Simulation summary

α-Al2O3 (R-3c, #167), hafnium–silicon defect pair (Hf_Al–Si_Al), in the q = -2 charge state / DFT-r2SCAN (remark: such values missed their lab check, which had only other elements) / initial-state EB(defective) − EB(pristine) for Al 2p, averaged over 3 atoms 3.2 Å from the defect center -0.87 eV / initial-state Al 2p core-level shift ΔEB with respect to the perfect crystal for the atom at 3.7 Å from the defect centre -1.34 eV / initial-state Al 2p core-level shift ΔEB with respect to the perfect crystal for the atom at 5.9 Å from the defect centre -1.03 eV